Computed values

Calculations on marshite (copper(I) iodide) with HSE06 hybrid DFT yield a calculated Eg of 2.56 eV. Measurements on it find a band gap of 3.1 eV (γ, direct).

With PBE+D3(BJ), we obtain for GeSSe [P3m1] an average volume per atom of 20.8 A^3/atom.

With r2SCAN meta-GGA, we obtain for CdHg2STe2 [P3m1] a lowest Γ-point phonon frequency excluding acoustic modes (imaginary reported as negative) of 15.01 cm-1.

With r2SCAN meta-GGA, we obtain for Ba2ZrTiO6 [P4/mmm] an electron effective mass m* of 0.67 m₀.

With MS2, we obtain for InGaSeTe [Cm] (biaxial ε∥ = -1%, (100) plane) a DOS within ~0.4 eV of EF of 0.396 states/eV per atom.

With GFN1-xTB (tight binding), we obtain for AlB5N4P2 [Amm2] an average volume per atom of 11.7 A^3/atom.

With rev-vdW-DF2, we obtain for Sn2SbAuTe5 [P3m1] an average volume per atom of 29.9 A^3/atom.

Calculations on a two-dimensional (2D) nanosheet of boron arsenide (BAs) with DFT-LDA (remark: without LO-TO splitting) yield a maximum zone-center phonon frequency (no LO-TO splitting) of 850 cm-1.

Calculations on a sheet of PtS2 (+1.2% biaxial strain in its plane) with GFN1-xTB (tight binding) (remark: without LO-TO splitting) yield a maximum zone-center phonon frequency (no LO-TO splitting) of 320 cm-1.

With PET-OMat-S (machine-learned potential), we obtain for Co3InPbS2 [R-3m] (-4.5% biaxial strain in the (0001) plane) an average volume per atom of 15.4 A^3/atom.

Calculations on Cr4S3Se3 [R3] (+0.8% uniaxial strain along [0001]) with r2SCAN meta-GGA yield an average Poisson strain of -0.185 %.

With DFT (PBEsol), we obtain for ordered Cd0.5Hg0.5S [P3m1] ((10-10) in-plane biaxial strain of +2.4%, no out-of-plane cell relaxation) an energy difference ΔE with respect to the unstrained lattice of 10.76 meV per atom and a direction-averaged in-plane stress σip (positive for tension) of 2.896 GPa.

With r2SCAN+D3(BJ), we obtain for sulfur (S) [P3_121] a calculated Eg of 2.11 eV. As measured, S (Fddd) has a band gap of 2.6 eV (300 K).

With DFT (PBEsol), we obtain for Li2TaNbO6 [Amm2] (+1.5% biaxial strain in the (100) plane, other dimensions held) a calculated Eg of 3.43 eV.

With DFT-LDA, we obtain for TaReS4 [P-6m2] (remark: doubtful: it includes the strain energy of another functional's geometry) a formation energy of -0.87 eV/atom.

With SevenNet-0 (machine-learned potential), we obtain for Nb4CP3 [Pmmm] a lowest Γ-point phonon frequency excluding acoustic modes (imaginary reported as negative) of -196.4 cm-1.